Within SevenNet-0 (machine-learned potential), Al$_3$PAsSb in Cm is found to have a ΔH$_f$ of -0.4 eV atom⁻¹.
Within PBE+D3(BJ), Bi$_2$Mg$_2$Ba in P$\bar{3}$m1 is found to have a ΔH$_f$ of -0.6 eV atom⁻¹.
Within PBE+D3, ordered Zn$_{0.75}$Cd$_{0.25}$F$_2$ in Pm$\bar{3}$m is found to have a ΔH$_f$ of -2.3 eV atom⁻¹.
Within rev-vdW-DF2, FeCuI$_4$ in Cm is found to have a ΔH$_f$ of -0.4 eV atom⁻¹.
Within PBE, ordered InP$_{0.5}$As$_{0.5}$ in Cm is found to have a ΔH$_f$ of -0.2 eV atom⁻¹.
Within PBE, In$_2$MgN$_2$F$_2$ in F$\bar{4}$3m is found to have a ΔH$_f$ of -0.9 eV atom⁻¹.
NiPtGe$_2$ in P2$_1$/m was studied in PBE (remark: doubtful: it includes the strain energy of another functional's geometry), where its ΔH$_f$ equals -0.4 eV atom⁻¹.
Within PBE, WHfO$_5$ in Pmc2$_1$ is found to have a ΔH$_f$ of -2.6 eV atom⁻¹.
ordered In$_{0.75}$Ga$_{0.25}$N in Cm was studied in PET-OMat-S (machine-learned potential), where its ΔH$_f$ equals -0.1 eV atom⁻¹.
Co2HfV2 in I4/mmm was studied in PBE, where its ΔH$_f$ equals 0.1 eV atom⁻¹.
Within PBE, InCu in P4/mmm is found to have a ΔH$_f$ of 0.1 eV atom⁻¹.
Al$_3$InZn$_2$O$_8$ in Cm was studied in r2SCAN (remark: doubtful: it includes the strain energy of another functional's geometry), where its ΔH$_f$ equals -2.5 eV atom⁻¹.
Within PET-OMAD-S (machine-learned potential), La$_3$CI$_5$ in P$\bar{1}$ is found to have a ΔH$_f$ of -1.3 eV atom⁻¹.
A sheet of ZrSnSe4 was studied in PET-OMat-S (machine-learned potential), where its ΔH$_f$ equals -0.8 eV atom⁻¹.
PdAuMg$_6$ in P4/mmm was studied in WC (remark: doubtful: it includes the strain energy of another functional's geometry), where its ΔH$_f$ equals -0.3 eV atom⁻¹.
CoPtFe$_2$ in Pmmm was studied in BLYP (remark: doubtful: it includes the strain energy of another functional's geometry), where its ΔH$_f$ equals 0.0 eV atom⁻¹.
Within r2SCAN, Tl$_2$KAsO$_4$ in I$\bar{4}$2m is found to have a ΔH$_f$ of -1.4 eV atom⁻¹.
Within PET-OMat-S (machine-learned potential), ReSSe in P$\bar{6}$m2 (remark: doubtful: it includes the strain energy of another functional's geometry) is found to have a ΔH$_f$ of -0.2 eV atom⁻¹.
Within MACE-MPA-0 (machine-learned potential), AgCo$_3$Ti$_2$ in R$\bar{3}$m is found to have a ΔH$_f$ of 0.0 eV atom⁻¹.
Within LDA, WZr$_2$SnTe$_8$ in P3m1 (remark: doubtful: it includes the strain energy of another functional's geometry) is found to have a ΔH$_f$ of -0.4 eV atom⁻¹.
Within PET-MAD-S 1.6 (machine-learned potential), TiZrHf$_2$N$_4$ in Cm is found to have a ΔH$_f$ of -1.9 eV atom⁻¹.
Within PBE, AlCuIr in Fmmm is found to have a ΔH$_f$ of -0.1 eV atom⁻¹.
cubic BaZrO3 in Pm-3m (started as R3m) was studied in SevenNet-0 (machine-learned potential), where its ΔH$_f$ equals -3.3 eV atom⁻¹. Experiment gives it a formation enthalpy of -1779.5 kJ/mol, or -3.6886 eV/atom (298 K).
AlW$_2$N$_3$ in P$\bar{6}$m2 was studied in SevenNet-0 (machine-learned potential), where its ΔH$_f$ equals -0.4 eV atom⁻¹.